Computed values

When Au1 F1 Ni1 (space group Pmn21) is calculated with r2SCAN, the Vzz(Ni) is 5.09 ×10²¹ V/m², the asymmetry parameter η of the Ni EFG tensor is 0.51, the Ni quadrupolar coupling constant CQ (absolute value) is 19.9 MHz, the highest-frequency Ni NQR line is 10.4 MHz, the Vzz(F) is -9.26 ×10²¹ V/m² and the asymmetry parameter η of the F EFG tensor is 0.98. We ran r2SCAN+rVV10 on Ag1 At4 Li3 (space group I-42m) and found that its Vzz(Ag) is 0.028 ×10²¹ V/m², its asymmetry parameter η of the Ag EFG tensor is 0.00, its Vzz(At) is 24.0 ×10²¹ V/m² and its asymmetry parameter η of the At EFG tensor is 0.01. When K4P2Se6·4H2O (space group Cmce) is calculated with r2SCAN, the Vzz(P) is 0.30 ×10²¹ V/m², the asymmetry parameter η of the P EFG tensor is 0.27, the Vzz(O) is -14.1 ×10²¹ V/m², the asymmetry parameter η of the O EFG tensor is 0.81, the O quadrupolar coupling constant CQ (absolute value) is 8.75 MHz and the highest-frequency O NQR line is 2.39 MHz. When B5 H3 O11 Sr2 (space group C2) is calculated with r2SCAN, the Vzz(Sr) is -3.97 ×10²¹ V/m², the asymmetry parameter η of the Sr EFG tensor is 0.42, the Sr quadrupolar coupling constant CQ (absolute value) is 29.3 MHz and the highest-frequency Sr NQR line is 4.81 MHz. We ran r2SCAN on Ba1 Fe2 P4 (space group I4/mmm) and found that its Vzz(Ba) is -4.79 ×10²¹ V/m², its asymmetry parameter η of the Ba EFG tensor is 0.00, its Ba quadrupolar coupling constant CQ (absolute value) is 27.3 MHz, its highest-frequency Ba NQR line is 13.7 MHz, its Vzz(Fe) is 2.89 ×10²¹ V/m² and its asymmetry parameter η of the Fe EFG tensor is 0.00. We ran r2SCAN+U on Mo1 O8 Rb1 V2 (space group P-1) and found that its Vzz(Rb) is -2.50 ×10²¹ V/m², its asymmetry parameter η of the Rb EFG tensor is 0.57, its Rb quadrupolar coupling constant CQ (absolute value) is 8.07 MHz, its highest-frequency Rb NQR line is 4.25 MHz, its Vzz(V) is -2.51 ×10²¹ V/m² and its asymmetry parameter η of the V EFG tensor is 0.66. We ran r2SCAN on As1 N1 Sr1 Zn2 (space group Cmcm) and found that its Vzz(Sr) is 11.4 ×10²¹ V/m², its asymmetry parameter η of the Sr EFG tensor is 0.45, its Sr quadrupolar coupling constant CQ (absolute value) is 84.3 MHz, its highest-frequency Sr NQR line is 13.8 MHz, its Vzz(Zn) is -8.05 ×10²¹ V/m² and its asymmetry parameter η of the Zn EFG tensor is 0.02. When Dy2 O4 Se1 Si1 (space group Pbcm) is calculated with r2SCAN, the Vzz(Si) is 2.34 ×10²¹ V/m², the asymmetry parameter η of the Si EFG tensor is 0.14, the Vzz(Se) is 4.43 ×10²¹ V/m² and the asymmetry parameter η of the Se EFG tensor is 0.84.